- uranium vanadium boride UVB4 [Cmmm, #65]: r2SCAN largest atomic moment 1.46 μB, magnetisation 0.00 T, size of the spin polarisation at Fermi level 0.0 %, lead of parallel spins over the best other order -80 meV per magnetic atom
- CuBrCl5 [P-1, #2]: r2SCAN+rVV10 largest atomic moment 0.53 μB, magnetisation 0.00 T, lead of parallel spins over the best other order -4 meV per magnetic atom
- sodium copper vanadium fluoride Na2CuV2F14 [P21/c, #14]: r2SCAN+U+rVV10 (remark: the magnetic order is undecided) largest atomic moment 0.75 μB, magnetisation 0.04 T, lead of parallel spins over the best other order 0.0 meV per magnetic atom
- CrTiO3 [Cc]: r2SCAN+U (remark: the magnetic order is undecided) largest atomic moment 2.37 μB, magnetisation 0.46 T, lead of parallel spins over the best other order -39 meV per magnetic atom